Simulation summary

Crystal, Symmetry, System, observed, Method, Remark, Result
monoclinic Ag4SiGeTe6, "Cm, no. 8", -, -, B3PW91, doubtful: it includes the strain energy of another functional's geometry, enthalpy of mixing ΔH_mix from the Cmc21 end members Ag2SiTe3 and Ag2GeTe3 -0.441 meV per atom
L12 Co3Ta, "Pm-3m, no. 221", -, "a = 3.647 Å (α, fcc), density 12.25 g/cm³ (α, Cu3Au type, X-ray density, metastable phase, X-ray diffraction)", DFT (r2SCAN), -, a-axis lattice constant 3.602 Å; calculated density 12.71 g/cm^3; ⟨d_NN⟩ 2.547 Å; average nearest-neighbor distance around Ta (CN = 12) 2.547 Å
La2BiS, R-3m, -, -, DFT (r2SCAN), -, DOS near E_F (about ±0.4 eV) 0.453 states/eV per atom
monoclinic Al4Mo, "Cm, no. 8", "aluminum-site germanium (site 1 of 7), 1-in-24 replacement", -, WC, -, DOS near E_F (about ±0.4 eV) 0.309 states/eV per atom
cubic GaCoIrSc (110), "F-43m, no. 216", 8.6-Å-thick slab, -, BEEF-vdW, -, work function Φ 4.33 eV
cubic AlCoRuTi, "F-43m, no. 216", -, -, DFT (r2SCAN), -, atomic volume 12.9 Å³ per atom
tetragonal Zn2SrP2 (101), "I4/mmm, no. 139", 11.2-Å-thick slab, -, hybrid DFT (HSE06), -, surface energy γ 0.61 J/m^2
tetragonal Hg4CdSe2Te3 (100), "I-4m2, no. 119", 9.0-Å-thick slab, -, DFT (r2SCAN), -, ⟨d_NN⟩ 2.690 Å; geometric slab thickness excluding atomic radii 7.720 Å; minimum interatomic distance 2.599 Å
tetragonal SnPd5Si, "P4/mmm, no. 123", "silicon-site zinc, 1-in-4 replacement", -, DFT (PBEsol), -, DOS near E_F (about ±0.4 eV) 0.287 states/eV per atom
monoclinic HgRbF2Br (110), "P2_1/m, no. 11", 3.9-Å-thick slab, -, PET-MAD-S 1.6 (machine-learned potential), -, surface energy γ 0.16 J/m^2
Sc3NiZn2, Cmmm, "(010) surface, 6.9 Å film", -, rVV10, -, theoretical band gap E_g 0.00 eV
CsCu4S3, P4/mmm, "Co substituting for Cu, 1 in 16", -, SOGGA, doubtful: it includes the strain energy of another functional's geometry, substitutional energy 0.35 eV
orthorhombic Al4Ni2Ru3Nb (010), "Amm2, no. 38", 8.4-Å-thick slab, -, optB86b-vdW, -, work function Φ 4.98 eV
trigonal Pt3TiSi6, "P3m1, no. 156", -, -, DFT (r2SCAN), -, DOS near E_F (about ±0.2 eV) 0.379 states/eV per atom
MoAs2, C2/m, "(010) surface, 8.2 Å film", -, DFT (PBEsol), -, surface energy γ 1.63 J/m^2
KAgReCl6, P312, -, -, MACE-MPA-0 (machine-learned potential), -, atomic volume 30.7 Å³ per atom